First-principles data

## a-HfO2 (6.7 OH/nm²), surface Hf atom (bonded to 6 O, and to N of the adsorbate; 3.2 Å below the adsorbate-free surface's top heavy atom) beside intact adsorbed HNEt2, adsorbed at a surface density of 0.84 × 10¹⁴ per cm²
HSE06 ΔSCF on r2SCAN+rVV10 geometries results
remark: its lab check passed, but had no case like this; one small patch, and a learned potential made the glass; less sure for a transition metal in a compound
core-level Hf 4f7/2 binding-energy shift (relative to the substrate's own line): 0.23 eV